Simulation summary

amorphous InGaZnO<sub>4</sub>, In atom (bonded to 5 O; 3.18 Å from the defect) at an O vacancy holding two H (charge +2; as one H on metal and a hydroxyl; the missing O was bonded to 3 In and 1 Ga; nearest metals In at 2.1 Å, In at 2.2 Å, Ga at 2.3 Å, In at 2.4 Å and Ga at 3.4 Å) by HSE06 on r2SCAN geometries (remark: such values missed their lab check, which had only other elements; a learned potential made the glass) -> ¹¹⁵In C_Q 196 MHz